Computed values

Task: estimate the r2SCAN result for the oxygen vacancy complexed with lanthanum incorporated on the hafnium sublattice in HfZrO₄ (HZO) (space group Pc) (polar orthorhombic phase, Hf and Zr in alternate (001) planes, charge -3, on the O site with 2 Hf at 2.04 to 2.13 Å and 1 Zr at 2.17 Å, atom: O with 2 Zr at 2.09 to 2.24 Å, 1 Hf at 2.14 Å and 1 La at 2.52 Å, 2.5 Å from the defect) (remark: the vacancy's electrons may be shared out unevenly).
Answer: Bader charge of O (ground state) -1.35 e and change in the Bader charge of O (from the perfect crystal) -0.01 e

Task: estimate the r2SCAN result for magnesium incorporated on the aluminum sublattice complexed with lanthanum incorporated on the aluminum sublattice in sapphire (aluminum oxide) (charge -1, atom: O with 2 Al at 1.78 to 1.89 Å, 1 Mg at 2.00 Å and 1 La at 2.12 Å, 2.0 Å from the defect).
Answer: Bader charge of O (ground state) -1.54 e and change in the Bader charge of O (from the perfect crystal) 0.13 e

Q: What does r2SCAN give for tantalum incorporated on the zirconium sublattice complexed with lanthanum incorporated on the zirconium sublattice in monoclinic zirconium dioxide (space group P2₁/c) (net charge 0 e)?
A: The Bader charge of O (one atom 1.3 Å from the defect's centre) is -1.26 e, the Bader charge of O (one atom 1.4 Å from the defect's centre) is -1.24 e, the Bader charge of O (one atom 2.4 Å from the defect's centre) is -1.26 e, the Bader charge of O (one atom 2.6 Å from the defect's centre) is -1.35 e, the Bader charge of O (one atom 2.7 Å from the defect's centre) is -1.29 e and the Bader charge of O (one atom 2.9 Å from the defect's centre) is -1.34 e.

Q: What does r²SCAN on r²SCAN+rVV10 geometries give for an O atom (in BClHO; bonded to H and B; donating an H bond to O) of the adsorbed product of the step O-BCl2* + H2O → O-BCl(OH)* + HCl (earlier: BCl3 binds at O-H and loses Cl as HCl) on non-crystalline InGaZnO₄ carrying 6.9 OH per nm² of surface (adsorption density 0.86 nm⁻²) (remark: one small patch, and a learned potential made the glass; the surface is metastable, as it has a lower form; the product may have lower forms)?
A: The Bader charge of O (ground state) is -1.49 e, the Bader charge of O (with the core hole, counting its charge) is -1.08 e and the adsorbate's gain of Bader electrons with the core hole (which overstates the charge transfer) is 0.20.

Task: estimate the r2SCAN result for zirconium incorporated on the hafnium sublattice complexed with sulfur incorporated on the oxygen sublattice in m-hafnia (net charge +2, at the O lattice position having 3 Hf atoms 2.04 to 2.14 Å away).
Answer: Bader charge of O (one atom 1.9 Å from the defect's centre) -1.19 e, Bader charge of O (one atom 2.3 Å from the defect's centre) -1.36 e, Bader charge of O (one atom 2.4 Å from the defect's centre) -1.30 e, Bader charge of O (one atom 2.5 Å from the defect's centre) -1.35 e, Bader charge of Hf (one atom 2.9 Å from the defect's centre) 2.62 e and Bader charge of Hf (one atom 3.0 Å from the defect's centre) 2.57 e

Task: estimate the r²SCAN on r²SCAN+rVV10 geometries result for an O atom (bonded to Ru, and to Si of the surface; one of 2 alike) of intact adsorbed RuO4 on Cl-terminated Si₀.₅Ge₀.₅(100)-(2×1) (one Cl per dimer atom) (adsorption density 0.82 nm⁻²) (remark: one random arrangement of the alloy; at best metastable, as a reacted form is lower; a bond of the surface opens; less sure, as electrons probably drifted into a level that the hole pulls down).
Answer: Bader charge of O (with the core hole, counting its charge) -0.77 e and adsorbate's gain of Bader electrons with the core hole (which overstates the charge transfer) 0.31

Q: What does r²SCAN on r²SCAN+rVV10 geometries give for an O atom (in C6H14O3V; bonded to C and V; one of 2 alike) of the adsorbed product of the step Si-H* + VO(OiPr)3 → Si-VO(OiPr)2* + iPrOH on Si(100)-(2×1):H with H–Si–Si–H dimers (adsorption density 0.85 nm⁻²) (remark: the product may have lower forms; less sure, as electrons probably drifted into a level that the hole pulls down)?
A: The Bader charge of O (with the core hole, counting its charge) is -0.67 e and the adsorbate's gain of Bader electrons with the core hole (which overstates the charge transfer) is 0.37.

Task: estimate the r²SCAN on r²SCAN+rVV10 geometries result for an O atom (bonded to C, and to La of the surface; one of 3 alike) of intact adsorbed Mo(CO)6 on hexagonal La₂O₃ with a bare (0001) surface (adsorption density 0.83 nm⁻²) (remark: a bond of the surface opens; a little less sure, as it converged slowly).
Answer: Bader charge of O (with the core hole, counting its charge) -0.73 e and adsorbate's gain of Bader electrons with the core hole (which overstates the charge transfer) 0.14

Task: estimate the r²SCAN on r²SCAN+rVV10 geometries result for an O atom (in C10H24N3O3W; bonded to O and C) of the adsorbed product of the step O-W(NtBu)2(NMe2)* + O3 → O-W(NtBu)2(NMeCH2-OOOH)* (earlier: W(NtBu)2(NMe2)2 binds at O-H and loses NMe2 as HNMe2) on hydroxylated α-cristobalite SiO₂(101) (single silanols, 4.9 OH/nm²) (adsorption density 0.61 nm⁻²) (remark: the product may have lower forms).
Answer: Bader charge of O (ground state) -0.54 e

Q: What does r2SCAN give for the oxygen vacancy complexed with boron incorporated on the silicon sublattice in HfSiO₄ (hafnium orthosilicate) (space group I4₁/amd) (net charge +1 e)?
A: The Bader charge of O (one atom 5.1 Å from the defect's centre) is -1.44 e.

Q: What does r²SCAN on r²SCAN+rVV10 geometries give for an O atom (bonded to C and Ru, and to Mo of the surface; one of 3 alike) of intact adsorbed Ru(acac)3 on clean Mo(110) (adsorption density 0.65 nm⁻²) (remark: partly dissociated, with a bond stretched by over 18%; at best metastable, as a reacted form is lower)?
A: The Bader charge of O (ground state) is -1.09 e, the Bader charge of O (with the core hole, counting its charge) is -0.71 e, the adsorbate's gain of Bader electrons with the core hole (which overstates the charge transfer) is 0.76 and the range of the initial-state O 1s shifts over the like atoms (highest less lowest) is 0.13 eV.

Task: estimate the r²SCAN on r²SCAN+rVV10 geometries result for an O atom (in C6H5CoO; bonded to C) of the adsorbed product of the step CoCp(CO)2 → Co(C5H5)(CO)* + CO* on bare Al(111) (coverage 0.91 per nm²) (remark: the product may have lower forms).
Answer: Bader charge of O (ground state) -1.20 e, Bader charge of O (with the core hole, counting its charge) -0.77 e and adsorbate's gain of Bader electrons with the core hole (which overstates the charge transfer) 0.80